First-principles data

- clean (0001) surface of cobalt, band of the bend of CH bonded to two C and Co (mixed with the bend of CH bonded to two C; the 2nd highest in wavenumber of 3 such; 2 modes per cell) at the reacting site after the step aniline → NHPh* + H* (aniline dissociates at a bond to H), cell area 0.8 nm²: r2SCAN+rVV10 (remark: not checked against measurements; the product may have lower forms) infrared intensity (per cell, field normal to the surface) 0.3 km/mol
- otherwise H-covered Si(110), band of the rock of GeH3 bonded to Ge (mixed with the motion of the slab's own bonds; one mode per cell) at the reacting site after the step Ge2H6(g) → Ge2H5* + H* (at two bonded surface atoms (bare Si and bare Si)), 1.3 nm² cell: PBEsol (remark: not checked against measurements; the product may have lower forms; rough, from few k-points) infrared intensity (per cell, summed over both in-plane directions) 2.3 km/mol
- (101)-oriented alpha-cristobalite SiO2 with 4.9 Q3 Si-OH surface sites per nm², band of the rock of CH3 bonded to C (mixed with the C-O stretch of O bonded to C and Hf; the 2nd highest in wavenumber of 5 such; 2 modes per cell) at the reacting site after the step O-H* + Hf(OiPr)4 → O-Hf(OiPr)3* + iPrOH, cell area 1.6 nm²: rev-vdW-DF2 (remark: not checked against measurements; the product may have lower forms) infrared intensity (per cell, field normal to the surface) 5.7 km/mol
- clean (0001) surface of ruthenium, band of the wag of CH2 bonded to N and Ru (mixed with the rock of CH3 bonded to N; one mode per cell) at the reacting site after the step NMe2* → MeN=CH2* + H* (earlier: NMe2 is adsorbed alone), cell area 1.0 nm²: r2SCAN+rVV10 (remark: not checked against measurements; the product may have lower forms) infrared intensity (per cell, field normal to the surface) 0.1 km/mol
- hydroxylated α-Al2O3(0001) (15.3 bridging OH/nm²), band of the O-H stretch of hydrogen-bonded OH bonded to two Al (2 modes per cell) at the reacting site before the step O-H* + (O)2HfCl2* → (O)3HfCl* + HCl (earlier: HfCl4 binds at O-H and loses Cl as HCl, then the grafted group loses Cl as HCl to another O-H), cell area 1.4 nm²: rev-vdW-DF2 (remark: not checked against measurements) infrared intensity (per cell, field normal to the surface) 99 km/mol
- amorphous InGaZnO4 with 6.9 OH per nm², band of the bend of OH bonded to Ga and In (the 4th highest in wavenumber of 4 such; one mode per cell) at the reacting site before the step O-H* + O-AlCl2* → (O)2AlCl* + HCl (earlier: AlCl3 monomer binds at O-H and loses Cl as HCl), 1.2 nm² cell: r2SCAN+rVV10 (remark: not checked against measurements; one small patch, and a learned potential made the glass; other bonds also changed, which the equation doesn't show) infrared intensity (per cell, field normal to the surface) 1.2 km/mol
- clean (110) surface of molybdenum, band of the scissor of CH2 bonded to C and Ru (mixed with the C-C stretch of CH2 bonded to C and Ru; 2 modes per cell) at the reacting site after the step Ru(dmbd)(CO)3 → Ru(dmbd)(CO)2* + CO* (dmbd = 2,3-dimethylbutadiene), cell area 1.1 nm²: rev-vdW-DF2 (remark: not checked against measurements; the product may have lower forms) infrared intensity (per cell, field normal to the surface) 0.0 km/mol
- β-Si3N4(10-10) with 4.5 NH2 and 4.5 NH per nm², band of the antisymmetric deformation of CH3 bonded to N (12 modes per cell) at the reacting site after the step N-H* + Hf(NMe2)4 → N-Hf(NMe2)3* + HNMe2, 1.3 nm² cell: PBEsol (remark: not checked against measurements; the product may have lower forms; rough, from few k-points) infrared intensity (per cell, summed over both in-plane directions) 73 km/mol
- clean (111) surface of rhodium, band of the symmetric In-C stretch of CH3 bonded to In (one mode per cell) at the reacting site after the step InMe3 → InMe2* + Me*, cell area 1.0 nm²: rev-vdW-DF2 (remark: not checked against measurements; the product may have lower forms) infrared intensity (per cell, field normal to the surface) 2.8 km/mol
- hydroxylated (-111) surface of monoclinic ZrO2 with 4.5 bridging OH groups per nm², band of the bend of OH bonded to Hf and Zr (mixed with the Hf-O stretch of OH bonded to Hf and Zr; the lower in wavenumber of 2 such; one mode per cell) at the reacting site after the step O-H* + HfCl4 → O-HfCl3* + HCl, cell area 1.3 nm²: PBEsol (remark: not checked against measurements; the product may have lower forms; rough, from few k-points) infrared intensity (per cell, summed over both in-plane directions) 78 km/mol
- clean Si0.25Ge0.75(001)-(2×1) surface, band of the Si-H stretch of SiH bonded to two Ge and Si (one mode per cell) at the reacting site after the step AsH3(g) → AsH2* + H* (at the two atoms of one dimer (bare Si and bare Si)), cell area 2.5 nm²: PBEsol (remark: not checked against measurements; the product may have lower forms) infrared intensity (per cell, field normal to the surface) 11 km/mol
- clean (111) surface of iridium, band of the C-H stretch of CH3 bonded to N (the lower in wavenumber of 2 such; 2 modes per cell) at the reacting site before the step SiMe3* → SiMe2* + Me* (earlier: SiMe3(NMe2) dissociates at its bond to NMe2), cell area 1.0 nm²: rev-vdW-DF2 (remark: not checked against measurements) infrared intensity (per cell, field normal to the surface) 2.3 km/mol
- H–Ge(111) (one Ge–H bond per surface Ge), band of the Ge-H stretch of GeH bonded to three Ge (5 modes per cell) at the reacting site before the step Ge-H* + Hf(NMe2)4 → Ge-Hf(NMe2)3* + HNMe2, cell area 1.2 nm²: rev-vdW-DF2 (remark: not checked against measurements) infrared intensity (per cell, field normal to the surface) 120 km/mol
- diamond C(111):H surface (one H per top-layer C), band of the rock of CH3 bonded to N (the 2nd highest in wavenumber of 4 such; 3 modes per cell) at the reacting site after the step C-H* + Hf(NMe2)4 → C-Hf(NMe2)3* + HNMe2, cell area 0.9 nm²: rev-vdW-DF2 (remark: not checked against measurements; the product may have lower forms) infrared intensity (per cell, field normal to the surface) 7.9 km/mol
- (-111) facet of monoclinic HfO2 hydroxylated to 2.3 terminal and 2.3 bridging OH sites per nm², band of the bend of OH bonded to Al and Hf (the higher in wavenumber of 2 such; one mode per cell) at the reacting site after the step O-H* + AlEt3 → O-AlEt2* + C2H6, cell area 1.3 nm²: PBEsol (remark: not checked against measurements; the product may have lower forms; rough, from few k-points) infrared intensity (per cell, summed over both in-plane directions) 64 km/mol
- clean Si0.5Ge0.5(001)-(2×1) surface, band of the bend of SiH bonded to two Ge and Si (2 modes per cell) at the reacting site after the step Si2H6(g) → Si2H5* + H* (at the two atoms of one dimer (bare Si and bare Si)), cell area 2.5 nm²: rev-vdW-DF2 (remark: not checked against measurements; the product may have lower forms) infrared intensity (per cell, field normal to the surface) 0.2 km/mol